Calculated properties

formula; space group; theory; remark; electron effective mass [electron masses]
BiCd2SbO6; R-3, #148; r2SCAN+rVV10; -; 0.76
Cu2ScYO2S2; P4mm, #99; TASK; -; 1.87
PtMgO3; Cmcm, #63; HSE06 hybrid DFT; -; 1.07
CdAu2SiS4; I-42m, #121; r2SCAN+SOC; -; 0.11
CsRb2PF6; R3; mBEEF; -; 1.48
Ga3AlAsSb3; Pmm2, #25; r2SCAN meta-GGA; -; 0.13
K2SICl3Br2; Fmm2, #42; GGA-PBEsol; -; 0.38
Ba2O2Te; C2/m; MS-PBEl; -; 0.46
HfBaAs2O8; C2/m, #12; r2SCAN meta-GGA; doubtful; 0.50
Ag2SrGeS4; I222, #23; HSE06 hybrid DFT; -; 0.25
Ag2NaCl3; I4/mmm, #139; DFT-LDA; -; 0.28
GaAlAsBi; P3m1, #156; TASK; -; 0.03